Calculated properties

[PBEsol ΔSCF on r²SCAN+rVV10 geometries] pristine rhodium (111) substrate, Cl atom (in CH3AlCl; bonded to Al, and to Rh of the surface) of reacted AlMe2Cl (split into CH3AlCl (on Rh) and CH3 (on Rh)), coverage 1.01 per nm² (remark: its lab check passed, but had no case like this; other products may be lower): binding energy of the Cl 2p3/2 photoemission line (zero at the Fermi level, calibrated using one measured line) = 198.52 eV
[DFT (PBEsol)] clean Si(001)-2×1, band of the rock of BH2 bonded to two Ge (one mode per cell) at the reacting site after the step BH3(g) → BH2* + H* (at the two atoms of one dimer (bare Ge and bare Ge)), 2.4 nm² cell (remark: not checked against measurements; the product may have lower forms; rough, from few k-points): absolute IR intensity A per cell (E ∥ surface, both directions summed) = 540 km/mol
[r²SCAN-D4//PBE0-D3(BJ)] gas-phase reaction Zr(MeCp)(OtBu)3 → Zr(MeCp)(OH)(OtBu)2 + Me2C=CH2 (remark: not checked against measurements): reaction enthalpy change, ΔH_rxn (298 K) = 74.3 kJ mol⁻¹
[hybrid DFT (HSE06)] beta-Si3N4 (P63/m), interstitial Ti, with the pure elements as reservoirs (remark: a lower state may be missing; a hybrid suits this metal reservoir poorly; not checked against measurements): formation energy for EF in the middle of the band gap = 2.29 eV, preferred defect charge q with the electron chemical potential at mid-gap = 1 e, formation energy E_f of the defect with charge +2 for a Fermi level at the top of the valence band = -3.38 eV, formation energy E_f of the defect with charge +1 for a Fermi level at the top of the valence band = -0.59 eV, formation energy E_f of the defect with charge 0 for a Fermi level at the top of the valence band = 4.43 eV, formation energy E_f of the defect with charge -1 for a Fermi level at the top of the valence band = 9.86 eV
[PBEsol ΔSCF on r²SCAN+rVV10 geometries] bare amorphous InGaZnO4, O atom (in CHO2; bonded to C, and to In of the surface) of reacted HCOOH (split into CHO2 (on In and Zn) and H (on O)), coverage 0.86 per nm² (remark: its lab check passed, but had no case like this; one small patch, and a learned potential made the glass; other products may be lower): O 1s BE (vs. E_vac of the adsorbate-free surface, one-point calibration to experiment) = 538.16 eV, ΔBE(O 1s) vs. the substrate peak = 2.07 eV
[DFT (r2SCAN)] α-quartz silicon(IV) oxide (P3_221), Na in an interstitial position (Na_i), net spin 1 μB at charge 0 and 0 μB at charge -1, in a metastable form at charge -1 (remark: one charge is never the lowest (negative U); this method missed its lab check): (0/-1) charge transition level above the VBM = 5.74 eV, (0/-1) charge transition level below the CBM = 0.87 eV
[rev-vdW-DF2 with HSE06 band edges] sinoite (disilicon dinitride oxide), S atom occupying an O lattice site (SO), with the pure elements as reservoirs (remark: not converged with the cell's size; not checked against measurements): formation energy for EF in the middle of the band gap = 3.96 eV, preferred defect charge q with the electron chemical potential at mid-gap = 0.00 e
[RPBE-D3//r²SCAN+rVV10] AlMe3 adsorbed on AlN(10-10), with one NH2 on each top Al and one H on each top N, coverage 1.08 per nm², intact (remark: not checked against measurements): adsorption energy relative to ½ Al2Me6 = -0.91 eV
[ωB97X-V] gas-phase reaction MoOF4 + Si(NH2)4 → MoO(NHSi(NH2)3)F3 + HF, second reactant: a molecular model of an amino group; surface modeled: silicon nitride (remark: the new group bends back onto the metal, which a surface may not allow): newly formed Mo–N bond distance in product 1 = 1.93 Å, Mayer bond order (MBO) of the newly formed Mo–N bond in the first product = 1.10, Hirshfeld charge q(Mo) in the first product = 0.99 e
[scalar-relativistic MP2] pair of neutral S and Sb atoms in vacuum, lowest electronic state found, classical scattering by the repulsive part of the potential, by centre-of-mass energy (remark: not checked against measurements): momentum-transfer cross section at 100 eV = 4.32 Å², momentum-transfer cross section at 300 eV = 2.56 Å², momentum-transfer cross section at 1000 eV = 1.33 Å²
[a collision-limit estimate on ωB97M(2)//PBE0-D3(BJ)] gas-phase reaction Te(OEt)2 → Te(OEt) + OEt (remark: not checked against measurements): maximum possible log10 k∞ at 200 °C, k∞ in s⁻¹ = -6.3, maximum possible log10 k∞ at 300 °C, k∞ in s⁻¹ = -1.6, maximum possible log10 k∞ at 400 °C, k∞ in s⁻¹ = 1.7
[CCSD(T)//ωB97X-D3(BJ)] process MoCl2(NH2)(g) + e⁻ → MoCl(NH2)(g) + Cl⁺(g) + 2e⁻ (remark: not checked against measurements): thermodynamic threshold (T = 0 K) = 17.06 eV